Computed values

We ran PBEsol+DMFT on WCr4Al in F-43m and found that its largest lasting moment of a d shell in the paramagnet is 0.164 μB and its largest instantaneous moment of a d shell is 1.920 μB.
We ran PBEsol+DMFT on Au2Pt3Fe in C2/m, #12 and found that its largest lasting moment of a d shell in the paramagnet is 2.853 μB and its largest instantaneous moment of a d shell is 2.969 μB.
We ran PBEsol+DMFT on the (110) face of RhIrMnHf in F-43m, #216 (4.4 Å film) and found that its largest lasting moment of a d shell in the paramagnet is 3.969 μB and its largest instantaneous moment of a d shell is 4.070 μB.
We ran PBEsol+DMFT on a thin film exposing the (0001) face of RhIr2Mg6 (about 8 Å thick (on the ordered crystal's own axes), with Hg for the outermost Mg) and found that its largest lasting moment of a d shell in the paramagnet is 0.060 μB, its largest instantaneous moment of a d shell is 0.934 μB and its mass enhancement of the quasiparticles is 1.026.
We ran PBEsol+DMFT on a neutral oxygen vacancy (next to 1 Sb) in NiBa4SbO8 in Cmmm, #65 (28-atom cell) and found that its largest lasting moment of a d shell in the paramagnet is 1.706 μB and its largest instantaneous moment of a d shell is 1.802 μB.
When the (001) surface of MoCo5Pt6 in Immm (5.7 Å film) is calculated with PBEsol+DMFT, the largest lasting moment of a d shell in the paramagnet is 1.707 μB and the largest instantaneous moment of a d shell is 1.919 μB.
When AuNbZr2 in P4/mmm, #123 is calculated with PBEsol+DMFT, the largest lasting moment of a d shell in the paramagnet is 0.173 μB, the largest instantaneous moment of a d shell is 1.757 μB and the mass enhancement of the quasiparticles is 1.054.
When VTiN in P3m1, #156 is calculated with PBEsol+DMFT, the largest lasting moment of a d shell in the paramagnet is 0.197 μB and the largest instantaneous moment of a d shell is 1.857 μB.
When the (100) face of NiLaSiN in P4/nmm, #129 (5.7 Å film) is calculated with PBEsol+DMFT, the largest lasting moment of a d shell in the paramagnet is 0.065 μB, the largest instantaneous moment of a d shell is 0.990 μB and the mass enhancement of the quasiparticles is 1.147.
When MoPd5Ag2 in I4/mmm is calculated with PBEsol+DMFT, the largest lasting moment of a d shell in the paramagnet is 0.749 μB, the largest instantaneous moment of a d shell is 1.982 μB and the mass enhancement of the quasiparticles is 1.341.
We ran PBEsol+DMFT on the (001) face of Rh2Cr in I41/amd, #141 (11.3 Å film) and found that its largest lasting moment of a d shell in the paramagnet is 3.685 μB and its largest instantaneous moment of a d shell is 3.908 μB.
When Fe2Mg in Fd-3m, #227 is calculated with PBEsol+DMFT, the largest lasting moment of a d shell in the paramagnet is 1.746 μB and the largest instantaneous moment of a d shell is 2.320 μB.